Compound & Symmetry & System & Theory & Calculated band gap [eV] \\
\hline
hexagonal Pd6Ge2As(10-10) & P-62m, hexagonal & 17.8 Å thick film & PBEsol & 0.00 \\